First-principles data

Ti₂Cr₆CN₃ [C2] by PBEsol → energy of mixing ΔE_mix (reference states: Ti₈CN₃ and Cr₈CN₃, both in space group C222) 1.196 meV per atom